{"compound": "Mg₂TiGeO₆", "space_group": "R3, No. 146", "method": "r²SCAN", "incompressibility [GPa]": 185}
{"compound": "NbCo₂Ni", "space_group": "P4/mmm, No. 123", "method": "MACE-MPA-0 (machine-learned potential)", "incompressibility [GPa]": 249}
{"compound": "TiPdGe", "space_group": "F-43m, No. 216", "method": "PET-OMat-S (machine-learned potential)", "incompressibility [GPa]": 135}
{"compound": "CaSiN2", "space_group": "I-42d", "method": "PBEsol", "incompressibility [GPa]": 143}
{"compound": "SrRu₃Ga₂", "space_group": "P6/mmm, No. 191", "method": "PBEsol", "incompressibility [GPa]": 144}
{"compound": "La₆SbPSe₄", "space_group": "C2/m, No. 12", "method": "PBEsol", "incompressibility [GPa]": 72}
{"compound": "Ag₆Ga", "space_group": "C2/m, No. 12", "method": "MACE-MPA-0 (machine-learned potential)", "incompressibility [GPa]": 77}
{"compound": "In₃Al₂As₃Bi₂", "space_group": "R3m, No. 160", "method": "PET-OMat-S+D3(BJ) (machine-learned potential)", "incompressibility [GPa]": 48}
{"compound": "Cd₆S₃SeTe₂", "space_group": "P3m1, No. 156", "method": "PET-OMAD-S (machine-learned potential)", "incompressibility [GPa]": 50}
{"compound": "SrLaZnIn", "space_group": "F-43m, No. 216", "method": "MACE-MPA-0 (machine-learned potential)", "incompressibility [GPa]": 37}
{"compound": "CuAu₃Ag₈", "space_group": "C2/m, No. 12", "method": "MACE-MPA-0 (machine-learned potential)", "incompressibility [GPa]": 95}
{"compound": "CoRh4Al5", "space_group": "P4/m", "method": "PBEsol", "incompressibility [GPa]": 208}
{"compound": "TiNiCuAl", "space_group": "F-43m", "method": "PBEsol", "incompressibility [GPa]": 164}
{"compound": "M'-LuTaO₄", "space_group": "P2/c, No. 13", "method": "PET-OMAD-S (machine-learned potential)", "incompressibility [GPa]": 123}
{"compound": "Cd₂SeO", "space_group": "Cm, No. 8", "method": "r²SCAN", "incompressibility [GPa]": 60}
{"compound": "Ta₃PtN", "space_group": "Pmmm, No. 47", "method": "MACE-MPA-0 (machine-learned potential)", "incompressibility [GPa]": 240}
{"compound": "TaPd", "space_group": "P4/nmm, No. 129", "method": "PET-OMAD-S (machine-learned potential)", "incompressibility [GPa]": 213}
{"compound": "Mg4IrPtAl2", "space_group": "P-6m2", "method": "PBEsol", "incompressibility [GPa]": 98}
{"compound": "TiPdPtAu", "space_group": "I-4m2", "method": "SevenNet-0 (machine-learned potential)", "incompressibility [GPa]": 191}
{"compound": "MoCr₇", "space_group": "I4/mmm, No. 139", "method": "PET-OMat-S (machine-learned potential)", "incompressibility [GPa]": 209}
{"compound": "Sr₂LaBiO₆", "space_group": "R-3, No. 148", "method": "SevenNet-l3i5 (machine-learned potential)", "incompressibility [GPa]": 96}
{"compound": "Ag2SbGaO4", "space_group": "P-3m1", "method": "HSE06", "incompressibility [GPa]": 113}
{"compound": "RbNa2H2F", "space_group": "I4/mmm", "method": "PBEsol", "incompressibility [GPa]": 25}
{"compound": "CsMg₂Cd₂Bi₃", "space_group": "P4mm, No. 99", "method": "PBEsol", "incompressibility [GPa]": 23}